{"formula": "Cs₂NaGaH₆ (cesium sodium gallium hydride)", "sg": "Fm3̄m, no. 225", "xc": "PBEsol", "calculated band-gap energy [eV]": 0.98}
{"formula": "In₂Al₂ZnCdO₈", "sg": "Cm, no. 8", "xc": "PBEsol", "isotropic shear modulus μ (Hill approximation) [GPa]": 40.84, "polycrystalline Young's modulus (Hill) [GPa]": 112.9, "highest Γ-point phonon frequency of the simulation cell [cm^-1]": 706.4, "formation energy referenced to the R3m phases of CdZnIn₄O₈ and CdZnAl₄O₈ [meV atom⁻¹]": 71.59, "VRH Poisson's ratio": 0.382, "speed of sound (longitudinal, polycrystalline) [km s⁻¹]": 5.968}
{"formula": "intermetallic Sc₃Li₂Zn", "sg": "P4/mmm, no. 123", "xc": "PBEsol", "enthalpy of formation [eV per atom]": 0.02}
{"formula": "SrAu5", "sg": "P6/mmm", "case": "on the lattice of SrPt5", "xc": "LDA", "DOS within ~0.2 eV of E_F [states/eV per atom]": 0.330}
{"formula": "intermetallic Au₂SnBi₂", "sg": "P2₁/m, no. 11", "xc": "r²SCAN", "calculated band-gap energy [eV]": 0.00}
{"formula": "τ-MnAl", "sg": "P4/mmm", "xc": "r2SCAN+rVV10", "volume [Å³/atom]": 13.3}
{"formula": "intermetallic ZrCu₂Ga", "sg": "P4/mmm, no. 123", "xc": "HSE12s", "DOS within ~0.2 eV of E_F [states/eV per atom]": 0.623, "average band velocity magnitude at E_F [10⁵ m/s]": 4.329}
{"formula": "Fr₃CsPt₂H₄ (francium cesium platinum hydride)", "sg": "Amm2, no. 38", "case": "+3% (100) biaxial strain", "xc": "HSE06", "lattice parameter a [Å]": 6.342, "lattice parameter b [Å]": 6.613, "lattice parameter c [Å]": 14.09, "crystallographic density D_x [g/cm3]": 6.722, "mean distance to the closest neighbouring atom [Å]": 2.273, "minimum distance from Fr to its nearest neighbors [Å]": 3.176}
{"formula": "HgPb₂Se₂Te", "sg": "P3̄m1, no. 164", "xc": "PBEsol", "remark": "doubtful: the cell is unstable against strain in DFT", "elastic stiffness constant C11 [GPa]": 63.34, "elastic stiffness constant C12 [GPa]": 56.50, "elastic stiffness constant C13 [GPa]": 45.08, "elastic stiffness constant C33 [GPa]": 71.10, "elastic stiffness constant C44 [GPa]": 2.04}
{"formula": "intermetallic Zn₂Al", "sg": "Cmmm, no. 65", "case": "at the lattice parameters of Ag₂Al", "xc": "SCAN+rVV10", "remark": "doubtful: it relaxed to a cell whose proportions differ from the given one's by over 8%", "DOS within ~0.2 eV of E_F [states/eV per atom]": 0.332}
{"formula": "InGaAl₃N₅ (indium gallium aluminum nitride)", "sg": "R3m, no. 160", "xc": "PBEsol", "hole conductivity effective mass (directional harmonic mean) [m0]": 0.652, "isotropic shear modulus μ (Hill approximation) [GPa]": 93.56, "polycrystalline Young's modulus (Hill) [GPa]": 239.3, "elastic stiffness constant C11 [GPa]": 329.6, "elastic stiffness constant C12 [GPa]": 110.2}
{"formula": "Ga₃InP₃As", "sg": "Cm, no. 8", "xc": "r²SCAN", "enthalpy of formation [eV per atom]": -0.46}
{"formula": "ZrRb₂Cl₂Br₄", "sg": "C2/m, no. 12", "case": "under uniaxial strain of +2% in the [010] direction", "xc": "r²SCAN", "longest Br–X distance (X = first-shell neighbor) [Å]": 2.650, "strain averaged over the two transverse directions [%]": -0.459}
{"formula": "NbTiGe₂ (niobium titanium germanide)", "sg": "P2/m, no. 10", "xc": "PBEsol", "enthalpy of formation [eV per atom]": -0.43}
{"formula": "AlTe (aluminum telluride)", "sg": "R3m, no. 160", "case": "under an applied pressure of 2 GPa", "xc": "HSE06+D3(BJ)", "calculated lowest direct bandgap [eV]": 2.481}
{"formula": "intermetallic Mg₂YAg₃", "sg": "P4/mmm, no. 123", "xc": "PBEsol", "elastic stiffness constant C33 [GPa]": 104.9, "elastic stiffness constant C44 [GPa]": 45.20, "ħω_p (directional average) [eV]": 6.191, "ω_p (basal plane) [eV]": 6.418, "c-axis Drude plasma frequency [eV]": 5.712, "ρ_0λ averaged over transport directions [10⁻¹⁶ Ω m²]": 10.52}
{"formula": "Mg₂CdZnTe₄ (magnesium cadmium zinc telluride)", "sg": "I4̄2m, no. 121", "xc": "PBEsol", "min. optical phonon freq. at Γ (imag. as negative) [cm^-1]": 44.39, "ε_∞ (isotropic average)": 7.088, "average lattice thermal conductivity at 300 K [W/(m·K)]": 5.428, "κ_L perpendicular to c at 300 K [W/(m·K)]": 5.638, "lattice thermal conductivity (κ_xx + κ_yy + κ_zz)/3 at 300 K with one isotope per element [W/(m·K)]": 5.539, "n_avg (long-wavelength limit, mean over directions)": 2.662}
{"formula": "AcScTeO6", "sg": "P312", "xc": "r²SCAN", "remark": "without LO-TO splitting", "highest optical phonon frequency at Γ [cm^-1]": 699}
{"formula": "LaSeO₃H", "sg": "P2₁/m, no. 11", "xc": "r²SCAN", "conduction-band effective mass [m0]": 3.00}
{"formula": "CuPSe", "sg": "Pmn2₁, no. 31", "xc": "PBEsol", "min. optical phonon freq. at Γ (imag. as negative) [cm^-1]": 83.50}
{"formula": "intermetallic BaAuIn₃", "sg": "I4mm, no. 107", "case": "+2% (110) biaxial strain", "xc": "r²SCAN", "volume [Å³/atom]": 28.5}
{"formula": "rocksalt CsF", "sg": "Fm3̄m, no. 225", "case": "+0.75% (001) biaxial strain", "xc": "r2SCAN+SOC", "conduction-band effective mass [m0]": 0.42}
{"formula": "intermetallic InCu₂Sn₄", "sg": "R3̄m, no. 166", "case": "(112̄0) plane strained biaxially by +2%, remaining dimensions unchanged", "xc": "PBEsol", "min. optical phonon freq. at Γ (imag. as negative) [cm^-1]": 49.62}
{"formula": "RbAgBr₂ (rubidium silver bromide)", "sg": "P4/nmm, no. 129", "xc": "MACE-MPA-0+D3(BJ) (machine-learned potential)", "remark": "without LO-TO splitting", "highest optical phonon frequency at Γ [cm^-1]": 169}
{"formula": "LaGe2", "sg": "I41/amd", "case": "on the lattice of LaSi2", "xc": "HSE06", "remark": "without LO-TO splitting", "highest optical phonon frequency at Γ [cm^-1]": 305}
{"formula": "Ta2Mo3", "sg": "Fmmm", "xc": "HSEsol", "remark": "without LO-TO splitting", "highest optical phonon frequency at Γ [cm^-1]": 265}
{"formula": "intermetallic NiCdGa", "sg": "Amm2, no. 38", "xc": "HSE06", "enthalpy of formation [eV per atom]": -0.16}
{"formula": "W₂ZnO₄ (tungsten zinc oxide)", "sg": "Fd3̄m, no. 227", "case": "-0.75% (111) biaxial strain", "xc": "PBEsol", "min. optical phonon freq. at Γ (imag. as negative) [cm^-1]": -347.3}
{"formula": "Ta₂HfMoP₄ (tantalum hafnium molybdenum phosphide)", "sg": "Pmm2, no. 25", "xc": "rMS-RPBEl", "DOS within ~0.2 eV of E_F [states/eV per atom]": 0.224}
{"formula": "intermetallic TaAu₅", "sg": "Cmmm, no. 65", "xc": "LDA", "remark": "doubtful: it includes the strain energy of another functional's geometry", "enthalpy of formation [eV per atom]": 0.09}
{"formula": "NaGaIn₂Cl₆ (sodium gallium indium chloride)", "sg": "R3̄, no. 148", "xc": "LDA", "enthalpy of formation [eV per atom]": -1.26}
{"formula": "CSe", "sg": "Pnma, no. 62", "xc": "HSE06+D3", "remark": "without LO-TO splitting", "highest optical phonon frequency at Γ [cm^-1]": 1102}